At the r²SCAN+rVV10 level, AgHgSbI6 (R3) shows a mean atomic volume of 36.4 Å^3/atom.